| Crystal | Space group | System | Theory | Remark | Result |
|---|---|---|---|---|---|
| reaction CH2* → CH* + H* on Si-terminated ZrSi2(021) (axes c < a < b) | - | - | harmonic transition-state theory on RPBE//rev-vdW-DF2 | - | log10 of the forward rate constant in s⁻¹ (200 °C) 4.7; log10 of the forward rate constant in s⁻¹ (300 °C) 6.1; log10 of the forward rate constant in s⁻¹ (400 °C) 7.1; log10 of the backward rate constant in s⁻¹ (300 °C, per site at unit coverages) 3.0 |
| SiC | P6₃mc | (0001) 1SSF(3,1), 4H polytype, Zhdanov stacking sequence running towards the silicon face, with the in-plane lattice under 2% biaxial expansion | HSE06 on r2SCAN geometries | - | step in an electron's potential energy across the fault (going towards the cation face) -0.005 eV |
| gaseous FNO2⁻ | - | doublet, much stretched, anion of: nitryl fluoride | ωB97X-D3(BJ) | - | shortest N-O distance 1.207 Å; N-F distance 1.971 Å |
| amorphous mixed oxide of indium, gallium and zinc in the atomic proportions 1:3:2 | - | Zn atom (neighbours O at 1.97, 1.97, 2.01 and 2.10 Å; nearest metal Ga at 3.11 Å; 3.7 Å from the defect) at an O vacancy holding one H (charge 0; as H on metal; the missing O was bonded to 2 Ga and 1 Zn; nearest metals Zn at 1.4 Å, Ga at 1.9 Å, Ga at 2.3 Å, Zn at 3.1 Å and Zn at 3.7 Å) | HSE06 on r2SCAN geometries | a learned potential made the glass; this form is never the stable one in HSE06 | net s spin on the atom (in its PAW sphere) 0.003 electrons; net p spin on the atom (in its PAW sphere) 0.003 electrons; net d spin on the atom (in its PAW sphere) 0.002 electrons |